Simulation summary

Within DFT-PBEsol, GaMn (P4/mmm) (same cell size and shape as TiGa) is found to have a lowest optical phonon at the zone centre (negative if imaginary) of 128.5 cm⁻¹.